We ran PET-OMat-S (machine-learned potential) on cubic ZrAgZn₂ (space group Fm3̄m) and found that its aggregate compressional wave velocity VP is 4.381 km s⁻¹, its transverse elastic wave velocity in the polycrystal is 2.211 km s⁻¹ and its Debye temperature derived from elastic moduli is 286.8 K.
When monoclinic Hf₆Ni₂CO (space group C2/m) is calculated with DFT-PBEsol, the aggregate compressional wave velocity VP is 4.773 km s⁻¹, the transverse elastic wave velocity in the polycrystal is 2.660 km s⁻¹ and the Debye temperature derived from elastic moduli is 354.5 K.
When cubic LiTaIrAl (space group F4̄3m) is calculated with PET-MAD-S 1.6 (machine-learned potential), the aggregate compressional wave velocity VP is 5.134 km s⁻¹, the transverse elastic wave velocity in the polycrystal is 2.816 km s⁻¹ and the Debye temperature derived from elastic moduli is 384.1 K.
We ran DFT-HSE06 on orthorhombic ScMo₂AlIn₃ (space group Fmm2) and found that its aggregate compressional wave velocity VP is 5.338 km s⁻¹, its transverse elastic wave velocity in the polycrystal is 2.954 km s⁻¹ and its Debye temperature derived from elastic moduli is 367.1 K.
When monoclinic W₆Si₃C₂N (space group P2) is calculated with DFT-PBEsol, the aggregate compressional wave velocity VP is 5.501 km s⁻¹, the transverse elastic wave velocity in the polycrystal is 2.716 km s⁻¹ and the Debye temperature derived from elastic moduli is 387.9 K.
When orthorhombic Ti₁₅In₆Bi₂As (space group Fmmm) is calculated with DFT-PBEsol, the aggregate compressional wave velocity VP is 5.093 km s⁻¹, the transverse elastic wave velocity in the polycrystal is 2.778 km s⁻¹ and the Debye temperature derived from elastic moduli is 353.4 K.
We ran DFT-HSE06 on WIrRhAl (space group I4/mmm) and found that its aggregate compressional wave velocity VP is 5.897 km s⁻¹, its transverse elastic wave velocity in the polycrystal is 3.403 km s⁻¹ and its Debye temperature derived from elastic moduli is 468.3 K.
When monoclinic ordered ZrIrSi₀.₇₅Ge₀.₂₅ (space group Pm) is calculated with DFT-PBEsol, the aggregate compressional wave velocity VP is 5.715 km s⁻¹, the transverse elastic wave velocity in the polycrystal is 3.187 km s⁻¹ and the Debye temperature derived from elastic moduli is 419.6 K.
We ran DFT-PBEsol on orthorhombic Ta₂NbMo₉ (space group Immm) and found that its aggregate compressional wave velocity VP is 5.999 km s⁻¹, its transverse elastic wave velocity in the polycrystal is 3.157 km s⁻¹ and its Debye temperature derived from elastic moduli is 418.9 K.
When orthorhombic ordered LaAl₀.₅Ga₀.₅ (space group Cmcm) is calculated with DFT-PBEsol, the aggregate compressional wave velocity VP is 4.175 km s⁻¹, the transverse elastic wave velocity in the polycrystal is 2.430 km s⁻¹ and the Debye temperature derived from elastic moduli is 275.5 K.
When tetragonal Sr₂MnReSi₂ (space group P4̄m2) is calculated with DFT-PBEsol, the aggregate compressional wave velocity VP is 3.126 km s⁻¹, the transverse elastic wave velocity in the polycrystal is 2.004 km s⁻¹ and the Debye temperature derived from elastic moduli is 229.3 K.
We ran DFT-PBEsol on cubic Li₄Mg₄Bi₃As (space group P4̄3m) and found that its aggregate compressional wave velocity VP is 3.865 km s⁻¹, its transverse elastic wave velocity in the polycrystal is 2.316 km s⁻¹ and its Debye temperature derived from elastic moduli is 264.7 K.